First-principles data

Task: estimate the r²SCAN result for the point defect $\mathrm{V_{Zr}}^{0}$ (site 3 of 4) in ScZr$_{9}$In$_{2}$ [P4/mmm] (24-atom host supercell, chemical potentials taken from the elemental phases).
Answer: formation energy E$_{f}$ 1.82 eV

Task: estimate the LDA result for the point defect $\mathrm{V_{N}}^{0}$ (site 4 of 5) in Zr$_{8}$C$_{3}$N$_{5}$ [Cm] (48-atom host supercell, chemical potentials taken from the elemental phases) (remark: doubtful: it includes the strain energy of another functional's geometry).
Answer: formation energy E$_{f}$ 3.58 eV

Task: estimate the GGA-PBEsol result for the point defect $\mathrm{V_{Hf}}^{0}$ in HfZrNb$_{2}$Sn$_{2}$ [I4mm] (30-atom host supercell, chemical potentials taken from the elemental phases).
Answer: formation energy E$_{f}$ 2.72 eV

Task: estimate the r²SCAN result for a neutral Al vacancy (next to 4 As) in InAlPAs [Pmm2] (32-atom cell, from the pure elements).
Answer: formation energy E$_{f}$ 4.46 eV

Q: What does GGA-PBEsol give for the point defect $\mathrm{V_{Ni}}^{0}$ in Sc$_{2}$Ni$_{3}$Si [P6$_{3}$/mmc] (36-atom host supercell, chemical potentials taken from the elemental phases)?
A: The formation energy E$_{f}$ is 2.53 eV.

Q: What does LDA give for a neutral Ta-on-Ti antisite in Ti2TaSn [P4/mmm] (32-atom cell, from the pure elements) (remark: doubtful: it includes the strain energy of another functional's geometry)?
A: The formation energy E$_{f}$ is 0.33 eV.

Q: What does GGA-PBEsol give for the point defect $\mathrm{Cd_{i}}^{0}$ in MgCd$_{3}$SeTe$_{3}$ [R3m] (32-atom host supercell, chemical potentials taken from the elemental phases)?
A: The formation energy E$_{f}$ is 1.91 eV.

Task: estimate the GGA-PBEsol result for a neutral Ir-on-In antisite in IrZnIn2 [P63/mmc] (32-atom cell, from the pure elements).
Answer: formation energy E$_{f}$ 0.46 eV

Q: What does LDA give for the point defect $\mathrm{C_{i}}^{0}$ in PtAu$_{3}$ [Pmm2] (Pt-rich environment, 32 atoms per supercell) (remark: doubtful: it includes the strain energy of another functional's geometry)?
A: The formation energy E$_{f}$ is 2.16 eV.

Task: estimate the r²SCAN result for the point defect $\mathrm{V_{O}}^{0}$ (next to 3 Cr and 2 Mg) in CaTi2O4-type MgCr$_{2}$O$_{4}$ (42-atom host supercell, chemical potentials taken from the elemental phases) (remark: not the ground state).
Answer: formation energy E$_{f}$ 5.56 eV

Q: What does BEEF-vdW give for the point defect $\mathrm{V_{Sr}}^{0}$ (next to 3 La, 12 Pt and 1 Sr) in Sr$_{3}$LaPt$_{8}$ [Cm] (36-atom host supercell, chemical potentials taken from the elemental phases) (remark: doubtful: it includes the strain energy of another functional's geometry)?
A: The formation energy E$_{f}$ is 1.22 eV.

Q: What does HSE give for the point defect $\mathrm{Y_{Pt}}^{0}$ (site 4 of 4) in CaY$_{3}$Pt$_{8}$ [P3m1] (36-atom host supercell, chemical potentials taken from the elemental phases) (remark: doubtful: it includes the strain energy of another functional's geometry)?
A: The formation energy E$_{f}$ is 0.94 eV.